DFT-HSE06 run on PbSnSeTe (Amm2), +2% biaxial strain in the (010) plane, other dimensions held finished: computed VBM–CBM gap = 0.36 eV